Calculated properties

| crystal | space group | system | method | remark | result |
|---|---|---|---|---|---|
| BP | No. 216 | in shear on (111) along [11-2], other stresses relaxed | RPBE | past the peak, where the crystal may have given way | τ$_{true}$ at shear strain γ = 47.2% 25.1 GPa |
| VAl3 | I4/mmm | D022 structure, in shear on (010) along [100], other stresses relaxed | PBEsol | - | τ$_{true}$ at shear strain γ = 1.4% 1.97 GPa; τ$_{true}$ at shear strain γ = 3.5% 4.90 GPa; τ$_{true}$ at shear strain γ = 7% 9.59 GPa; τ$_{true}$ at shear strain γ = 10.5% 13.9 GPa; τ$_{true}$ at shear strain γ = 14% 17.5 GPa; τ$_{true}$ at shear strain γ = 17.5% 20.6 GPa |
| CdTe | No. 216 | in shear on (110) along [1-10], other stresses relaxed | RPBE | - | τ$_{true}$ at shear strain γ = 42% 2.54 GPa; τ$_{true}$ at shear strain γ = 45.5% 2.73 GPa |
| Al$_3$Ti | No. 139 | D022 structure, in shear on (010) along [100], other stresses relaxed | RPBE | - | τ$_{true}$ at shear strain γ = 1.4% 1.69 GPa; τ$_{true}$ at shear strain γ = 3.5% 4.19 GPa; τ$_{true}$ at shear strain γ = 7% 8.16 GPa; τ$_{true}$ at shear strain γ = 10.5% 11.7 GPa; τ$_{true}$ at shear strain γ = 14% 14.6 GPa; τ$_{true}$ at shear strain γ = 17.5% 16.7 GPa |